DFT results

CuCd2GaS4 (I-42m) by DD-r²SCANH with spin-orbit coupling -> DD-r²SCANH direct–fundamental gap difference E$_{g}$,dir − E$_{g}$ 0.00 eV